Task: estimate the PBEsol result for Ga₂Cu₂STe₃ [C2, #5] (+5.4% [100]/[010] shear strain).
Answer: wavenumber of the lowest-lying optical phonon at the Brillouin zone centre (negative if imaginary) 59.44 1/cm

Q: What does PBEsol give for Ga₂Na₂OSe₃ [C2, #5] (+1% [010] uniaxial strain, lateral dimensions fixed)?
A: The wavenumber of the lowest-lying optical phonon at the Brillouin zone centre (negative if imaginary) is 57.10 1/cm, the relative permittivity εr (electronic contribution, averaged over directions) is 5.326 and the n∞ (orientational average) is 2.308.

Task: estimate the SevenNet-0 (machine-learned potential) result for VCrNi8 [P4/m] (-1.2% biaxial strain in the (001) plane).
Answer: wavenumber of the lowest-lying optical phonon at the Brillouin zone centre (negative if imaginary) 143.8 1/cm

Task: estimate the r2SCAN+D3(BJ) result for AgLiSO₄ [I4̄, #82].
Answer: wavenumber of the lowest-lying optical phonon at the Brillouin zone centre (negative if imaginary) 80.37 1/cm, relative permittivity εr (electronic contribution, averaged over directions) 2.528, n∞ (orientational average) 1.590 and linear birefringence (e-ray index minus o-ray index) 0.012